Ga5NPAs3 (space group Imm2) | MACE-MPA-0+D3(BJ) (machine-learned potential) | formation energy per atom: -0.25 eV per atom
As4LaU3 (space group No. 221) | SevenNet-0 (machine-learned potential) | formation energy per atom: -0.93 eV per atom
Ge2NiPt (space group No. 11) | r²SCAN | formation energy per atom: -0.38 eV per atom
ZrTa7Al4C4 (space group Cm) | r²SCAN | formation energy per atom: -0.64 eV per atom
Cd3Pb4S2Se4Te (space group No. 8) | r²SCAN | formation energy per atom: -0.62 eV per atom
CGePb (space group No. 164) | PET-MAD-S 1.6 (machine-learned potential) | formation energy per atom: 0.82 eV per atom
Zr3Pt4Si4 (space group Immm) | GGA-PBEsol | formation energy per atom: -1.10 eV per atom
ordered Cd0.5Mg0.125Zn0.375S0.25Te0.75 (space group No. 8) | BEEF-vdW (remark: doubtful: it includes the strain energy of another functional's geometry) | formation energy per atom: -0.53 eV per atom
PuPd2 (space group Fd-3m) | r²SCAN (remark: doubtful: it includes the strain energy of another functional's geometry) | formation energy per atom: -0.68 eV per atom
Au4InPd (space group No. 12) | PET-MAD-S 1.6 (machine-learned potential) | formation energy per atom: -0.18 eV per atom
CaSr2Zn9 (space group No. 12) | HSE (remark: doubtful: it includes the strain energy of another functional's geometry) | formation energy per atom: -0.16 eV per atom
SnZr2 (space group No. 140) | r²SCAN | formation energy per atom: -0.51 eV per atom
Pt2FeNi2Si2 (space group C2/m) | r²SCAN | formation energy per atom: -0.44 eV per atom
Al2Ga4AsP5 (space group P1) | r²SCAN | formation energy per atom: -0.57 eV per atom
Mg2SrY (space group No. 123) | optB88-vdW (remark: doubtful: it includes the strain energy of another functional's geometry) | formation energy per atom: -0.09 eV per atom
ordered Sc2Te0.75Se2.25 (space group No. 5) | HSE | formation energy per atom: -1.83 eV per atom
In3Al3As2Sb4 (space group Cm) | r2SCAN+SOC | formation energy per atom: -0.28 eV per atom
Mg8N4H3F (space group R-3m) | r²SCAN | formation energy per atom: -0.98 eV per atom
Cu4MnTe2Se2 (space group C2) | r²SCAN | formation energy per atom: -0.27 eV per atom
Mg6O2S3SeTe2Zn2 (space group No. 25) | r²SCAN | formation energy per atom: -1.35 eV per atom
MoReS3Se (space group P2/m) | rVV10 | formation energy per atom: -0.60 eV per atom
RhSbV (space group No. 216) | r²SCAN | formation energy per atom: -0.42 eV per atom
ordered InSe0.5S0.5 (space group No. 31) | revTPSS (remark: doubtful: it includes the strain energy of another functional's geometry) | formation energy per atom: -0.47 eV per atom
Au4NiY5 (space group No. 123) | r²SCAN | formation energy per atom: -0.80 eV per atom
C2HfTaV (space group No. 160) | MACE-MPA-0 (machine-learned potential) | formation energy per atom: -0.52 eV per atom
Ag3Au4Cd2 (space group No. 12) | SevenNet-l3i5 (machine-learned potential) | formation energy per atom: -0.13 eV per atom
dinickel germanide (space group No. 189) | optB86b-vdW (remark: doubtful: it includes the strain energy of another functional's geometry) | formation energy per atom: -0.30 eV per atom; vs lab value: Ni2Ge (Pnma): formation enthalpy -111 kJ/mol, or -0.383 eV/atom
KCrSeTe (space group R3m) | GGA-PBEsol | formation energy per atom: -0.63 eV per atom
chalcopyrite cadmium tin diarsenide | MACE-MPA-0 (machine-learned potential) | formation energy per atom: -0.13 eV per atom; vs lab value: formation enthalpy -60.7 kJ/mol
Cu2Ge2Mg2Y (space group No. 166) | HSE (remark: doubtful: it includes the strain energy of another functional's geometry) | formation energy per atom: -0.45 eV per atom
Fe4Pt4Ni (space group I4/mmm) | GGA-PBEsol | formation energy per atom: -0.11 eV per atom
Cu3Sr (space group No. 166) | r2SCAN+D3(BJ) (remark: doubtful: it includes the strain energy of another functional's geometry) | formation energy per atom: -0.01 eV per atom